{"compound": "a-SiO2 with a surface OH coverage of 4.1 per nm²", "system": "reaction O-H* + AlMe3 → O-AlMe2* + CH4 (AlMe3 = trimethylaluminium) at a full inhibitor layer of acetic acid (bound by AcOH + OH* → C2H3O2* + H2O; 3.4 per nm²), less one molecule per cell,, cell footprint 1.45 nm²", "method": "r2SCAN+rVV10", "remark": "not checked against measurements; one patch of a glass that a learned potential made; the slab has a lower form", "ETS relative to the separated reactants [eV]": -0.45, "energy barrier with respect to the adsorbed state [eV]": 0.68, "inhibitor-induced shift in transition-state energy (inhibited minus uninhibited surface, each at its best site) [eV]": 0.46, "reaction energy before product desorption, relative to the separated reactants [eV]": -2.16, "overall energy change of reaction from isolated reactants to isolated products [eV]": -2.01}